DFT results

Q: What does DFT (r2SCAN) give for an O vacancy with added NH near the interface of amorphous SiO2 on amorphous InGaZnO4 (3.3 Å into the amorphous InGaZnO4 from interface 1) (remark: one site in one model; shallow levels aren't counted; the passivant doesn't stay bonded at the defect; includes a wider rearrangement of the stack)?
A: The stable charge state at the VBM of amorphous InGaZnO$_4$ is 4 e and the q(E$_F$ = E$_{CBM}$), a-InGaZnO$_4$ is 0.00 e.

Q: What does HISS give for an O vacancy with added 2 H near the interface of amorphous Al2O3 on amorphous InGaZnO4 (1.2 Å into the amorphous Al2O3 from interface 1) (remark: one site in one model; shallow levels aren't counted; the passivant doesn't stay bonded at the defect; includes a wider rearrangement of the stack; its depth differs with its charge)?
A: The stable charge state at the VBM of amorphous InGaZnO$_4$ is 4 e and the q(E$_F$ = E$_{CBM}$), a-InGaZnO$_4$ is 2 e.